Q: What does PBEsol give for Ba₄Na₄Se₃SF₄ (I4mm)?
A: The electron effective mass is 0.33 m_e.

Task: estimate the r²SCAN result for Cs2Rb2Na4SeS3 (I4mm).
Answer: electron effective mass 0.29 m_e